First-principles data

ωB97M-V//ωB97X-D3(BJ) gives the gas-phase reaction Ru(cyclo[CHCHCHCHN])(EtCp) + Si(NH2)4 → Ru(cyclo[CHCHCHCHN])(NH2) + Si(NH2)3(cyclo[C(CH2CH3)CHCHCHCH]) (second reactant: a molecular model of an amino group; surface modeled: silicon nitride) (remark: not checked against measurements) a TS enthalpy at 298 K relative to separated reactants (singlet pathway, step 1 of 2) of 271.5 kJ mol⁻¹.
ωB97M-V//ωB97X-D3(BJ) gives the gas-phase oxidative addition Rh(CH2CHCH2)(CO) + H2S → RhH(CH2CHCH2)(SH)(CO) (remark: this method missed its lab check on activation energies; part of the path wasn't followed, so the barrier may be higher) an enthalpy of the singlet transition state relative to the separated reactants at 298 K of -80.1 kJ mol⁻¹.
PBE0-D3(BJ)//ωB97X-D3(BJ) gives the gas-phase allyl–chloride exchange CpMo(CO)2(allyl) + Al(CH3)2Cl → CpMo(CO)2Cl + Al(CH2CHCH2)(CH3)2 (remark: not checked against measurements; one step's saddle wasn't found in DFT) a TS enthalpy at 298 K relative to separated reactants (singlet pathway, step 1 of 2) of 97.5 kJ mol⁻¹.
ωB97M-V//ωB97X-D3(BJ) gives gas-phase ligand exchange between ZrF4 and SiCl4 to form ZrClF3 and SiCl3F (remark: not checked against measurements; part of the path wasn't followed, so the barrier may be higher) an enthalpy of the singlet transition state relative to the separated reactants at 298 K of 43.1 kJ mol⁻¹.
PBE0-D3(BJ)//ωB97X-D3(BJ) gives the gas-phase ligand exchange Ir(acac)(cod) + Al(CH3)3 → Ir(CH3)(cod) + Al(acac)(CH3)2 (acac: acetylacetonate, cod: 1,5-cyclooctadiene) (remark: not checked against measurements; a lower saddle may exist) a TS enthalpy at 298 K relative to separated reactants (singlet pathway, step 1 of 2) of -50.0 kJ mol⁻¹.